{"formula": "titanium niobium nitride (Ti3NbN4)", "sg": "Cmmm, no. 65", "xc": "PET-OMAD-S (machine-learned potential)", "volume per atom [Å^3/atom]": 10}